First-principles data

NbC [Fm-3m], Co migration by the vacancy mechanism, on Nb's site, paired with a vacancy of Nb by optB86b-vdW on r2SCAN geometries → Co magnetic moment at the saddle point 0.23 μ_B
a-GaZnO (Ga:Zn = 1:1), O atom (bonded to 2 Ga and 2 Zn at 1.87 to 2.12 Å), pristine structure from quench run 1 by HSE06 on r2SCAN geometries (remark: such values missed their lab check; a learned potential made the glass) → ¹⁷O QCC (C_Q) -3.59 MHz
V_O near the Al2O3/GaN(0001) interface, 1.1 Å inside the a-Al2O3 layer, measured from interface 2 with the N-face (000-1) of GaN, site bonded to 3 Al atoms by HISS (remark: one site in one model; one charge is only metastable; the glass itself may hold the carrier; the defect moves or rebonds away from this site; the same calculation in HSE06 missed its lab check) → ε(0/-1) − E_VBM, GaN 4.26 eV
4H-SiC, oxygen-nitrogen pair (O_i–N_i), 4H polytype, charge 0, spin 1/2, about Cs symmetry, nucleus: Si with 1 N at 1.72 Å and 3 C at 1.84 to 1.88 Å, 1.72 Å from the atom with the most spin by DD-PBE0 on HSE06 geometries (remark: this charge is never the stable one) → spin density integrated over the atom's Voronoi cell 0.001 electrons
tetragonal V3B2 [P4/mbm, tetragonal], relaxed using the r2SCAN functional by r2SCAN → areal ballistic conductance for transport normal to the (001) plane 0.695 ×10¹⁵ S/m², areal ballistic conductance for transport normal to the (100) plane 0.494 ×10¹⁵ S/m², areal ballistic conductance for transport normal to the (110) plane 0.482 ×10¹⁵ S/m², areal ballistic conductance for transport normal to the (101) plane 0.635 ×10¹⁵ S/m², areal ballistic conductance for transport normal to the (111) plane 0.597 ×10¹⁵ S/m²
near-interfacial V_O defect with one H atom added, a-SiO2 on a-InGaZnO4, 0.7 Å from interface 2 on the amorphous InGaZnO4 side by r2SCAN (remark: one site in one model; one charge is only metastable; the glass itself may hold the carrier; the passivant doesn't stay bonded at the defect; includes a wider rearrangement of the stack; its depth differs with its charge; the same calculation in HSE06 missed its lab check) → ε(+3/+1) − E_VBM, a-InGaZnO4 2.00 eV
CHCCHCHCHC* → CHCCH* + CHCHC* over the Si-terminated (011) facet of IrSi (b < a < c) by harmonic transition-state theory on r2SCAN+rVV10//rev-vdW-DF2 (remark: the same calculation in rev-vdW-DF2 missed its lab check on barriers) → log10 k_fwd (s⁻¹) at 200 °C -3.2, log10 k_fwd (s⁻¹) at 300 °C -0.3, log10 k_fwd (s⁻¹) at 400 °C 1.6, log10 of the reverse rate constant in s⁻¹ at 300 °C, per site at unit coverages 1.9
CCCC(a) → CCC(a) + C(a), Al3Ta(110), Al termination by r2SCAN+rVV10//rev-vdW-DF2 (remark: not checked against measurements) → surface reaction energy ΔE, each adsorbate in its own cell -0.81 eV
addition MoO2Cl2(g) + SiH4(g) → Mo(SiH3O)(OH)Cl2(g) by ωB97X-D3(BJ) → entropy of the singlet transition state relative to the separated reactants at 298 K and 1 bar -146.2 J/(mol K), ΔZPVE from the separated reactants to the singlet TS 0.1 kJ/mol
amorphous In2O3, O atom (neighbours In at 2.11 Å (which has 5 O), In at 2.15 Å (5 O), In at 2.27 Å (6 O), In at 2.36 Å (6 O)), defect-free, quenched sample 1, 1 eV broadening, energy scale calibrated to ZnO's measured peak by r2SCAN with half a core hole (remark: such values missed their lab check; a learned potential made the glass) → photon energy at which the O K-edge absorption cross section first reaches 0.25 Mb 531.29 eV, centroid energy of the O K-edge absorption spectrum between 528 and 548 eV 538.16 eV, position of the 1st of 3 absorption peaks at the O K edge 533.2 eV, O K-edge XAS peak position (peak 2 of 3) 537.6 eV, oxygen K-edge NEXAFS peak position (3rd peak out of 3) 542.9 eV
hydroxylated (-111) surface of monoclinic ZrO2, with 4.5 bridging OH groups per nm², reaction O-H* + hexyne → O-(hexyne·H)* (hexyne = 3-hexyne), 1.33 nm² supercell, gas pressure 10 Pa by transition-state theory on optB88-vdW//r2SCAN+rVV10 (remark: r2SCAN+rVV10 missed its lab check on sticking probabilities; a lower path may exist; the product can fall back, so it assumes a further step that takes 1 s) → log₁₀ of the net reaction rate per surface site (s⁻¹) at 150 °C, side reactions ignored -4.7, log₁₀ of the net reaction rate per surface site (s⁻¹) at 250 °C, side reactions ignored -4.6, log₁₀ of the net reaction rate per surface site (s⁻¹) at 350 °C, side reactions ignored -6.2, log₁₀ of the net reaction rate per surface site (s⁻¹) at 450 °C, side reactions ignored -7.4
N2* on Al/Sc-terminated Al3Sc(111) by r2SCAN+rVV10//rev-vdW-DF2 (remark: the same calculation in rev-vdW-DF2 missed its lab check) → binding energy to the surface (negative if bound) -0.94 eV, ΔE_form (ref. NH3(g) and H2(g)) 1.05 eV
beta-Si3N4 [P63/m], Ag on Si's site, net spin 3 μB at charge 0 and 2 μB at charge -1 by HISS (remark: this method missed its lab check) → transition level ε(-1/0) measured from the VBM 1.25 eV, transition level ε(-1/0) measured down from the CBM 5.37 eV
O interstitial defect in a low-density amorphous InGaZnO4 network (4.75 g cm⁻³), peroxide site, bond lengths at q = 0: O(1)–Ga 1.91 Å, O(1)–In 2.21 Å, O(2)–Zn 2.06 Å, O(2)–In 2.22 Å by HISS (remark: a learned potential made the glass; not checked against measurements, and a related check on crystals missed; a single hole may be bound too weakly; one site in one model; a lower form of another sort isn't counted) → transition level ε(-1/0) measured down from the CBM 1.12 eV, transition level ε(-2/-1) measured down from the CBM 1.75 eV, transition level ε(-1/0) measured from the VBM 1.93 eV, transition level ε(-2/-1) measured from the VBM 1.30 eV
gas-phase dissociative electron attachment e⁻ + BMeCl → BMe + Cl⁻ by r2SCAN-D4//ωB97X-D3(BJ) (remark: not checked against measurements) → 0 K thermochemical threshold energy 0.95 eV
Si_C near the 4H-SiC(11-20)/SiO2 interface, 0.3 Å into the 4H-SiC from interface 2, at a site bonded to 1 O + 3 Si, Fermi level at the VBM of 4H-SiC, against Si and graphite by HSE06 (remark: one site in one model; includes a wider rearrangement of the stack; not checked against measurements) → formation energy of the defect with charge q = -2 8.04 eV
AlN [P63mc, hexagonal], ordered substitutional alloy with Sc occupying 1/6 of the Al sites, wurtzite, charge-neutral Al5ScN6 supercell, space group P31m, uniaxial tension along [0001], other stress components relaxed by r2SCAN → separation of the aluminum–nitrogen neighbours most extended by the load at 0% applied tensile strain 1.899 Å, separation of the aluminum–nitrogen neighbours most extended by the load at 1% applied tensile strain 1.907 Å, separation of the aluminum–nitrogen neighbours most extended by the load at 2.5% applied tensile strain 1.922 Å, separation of the aluminum–nitrogen neighbours most extended by the load at 5% applied tensile strain 1.953 Å, separation of the aluminum–nitrogen neighbours most extended by the load at 7.5% applied tensile strain 1.991 Å, separation of the aluminum–nitrogen neighbours most extended by the load at 10% applied tensile strain 2.039 Å
single Ag atom adsorbed on the H-passivated Si(100)-2×1 surface with one H per dimer atom by r2SCAN+rVV10 (remark: this method missed its lab check on barriers; it lies within the top layers, so is no ordinary adatom) → adatom migration barrier for hopping in the most favourable direction 0.081 eV, hopping barrier in the direction with the second-lowest diffusion barrier 0.698 eV
homoepitaxial Au adatom on Au(111) under 1.5% biaxial tensile strain by transition-state theory on PBEsol with r2SCAN+rVV10's prefactor (remark: not checked against measurements; only a scale, as the barrier is under 3 kT) → rate constant k_hop(400 °C) per path, easiest direction 1.1e+11 s⁻¹
layered hexagonal GaN alloyed with In (33.3% of the cation sublattice), flat layers imposed, epitaxially strained to the (0001) plane of the wurtzite phase at +2% biaxial strain, single Ga32In16N48 SQS by PBEsol (remark: not checked against measurements) → cell length a 3.365 Å, lattice constant c 5.058 Å
rutile GeO2, ruthenium incorporated on the germanium sublattice, energetically preferred configuration in each charge state by HSE06 (remark: not checked against measurements) → transition level ε(0/+1) measured from the VBM 0.88 eV, pressure coefficient of the (+1/0) charge transition level with respect to the valence band edge -2 meV/GPa, d[E_C − ε(+1/0)]/dP 55 meV/GPa
the reaction Co(tmeda)* → Co(CH3N(CH3)CH2CHN(CH3)CH3)* + H* on Al/Co-terminated CoAl(110), tmeda: tetramethylethylenediamine by r2SCAN+rVV10//rev-vdW-DF2 (remark: the same calculation in rev-vdW-DF2 missed its lab check; the energy of spin polarization is rev-vdW-DF2's; may be too high, as its change with spin is borrowed; the barrier may be too low, as DFT didn't follow the whole path; the slab's lower magnetic state isn't used) → transition-state energy relative to the adsorbed reactant 1.10 eV
In-Ga-Zn oxide (amorphous, 10:1:1 metal atomic ratio), O atom (neighbours In at 2.12 Å (which has 5 O), In at 2.14 Å (5 O), In at 2.20 Å (5 O), Zn at 2.32 Å (5 O)), pristine structure from quench run 1, 1 eV line broadening, absolute energy scale set by the measured peak of ZnO by LAK with a full core hole on r2SCAN geometries (remark: not checked against measurements; a learned potential made the glass) → oxygen K-edge photoabsorption cross section at peak 1 of 2 1.09 Mb, O K-edge XAS intensity at the top of peak 2 of 2 (as a cross section) 0.79 Mb
a-InZnO (In:Zn = 1:2), In atom (neighbours O at 2.08, 2.14, 2.15, 2.15 and 2.27 Å; nearest metal Zn at 3.05 Å; 4.98 Å from the defect) at an O vacancy (charge +1; the missing O was bonded to 1 In and 2 Zn; nearest metals Zn at 1.9 Å, In at 2.0 Å, Zn at 2.9 Å, Zn at 3.3 Å and Zn at 3.4 Å) by r2SCAN (remark: not checked against measurements; a learned potential made the glass; it may ionize in a larger cell; this method's Ga and In couplings were 30 to 70% too small in two measured radicals; the isotropic part lacks core polarization; this form is never the stable one in HSE06) → ¹¹⁵In hyperfine tensor average (A_xx + A_yy + A_zz)/3 62.5 MHz, ¹¹⁵In A-tensor principal value (smallest by absolute value) 61.2 MHz, principal ¹¹⁵In hyperfine coupling constant of intermediate magnitude 61.4 MHz, principal ¹¹⁵In hyperfine coupling constant of greatest magnitude 64.9 MHz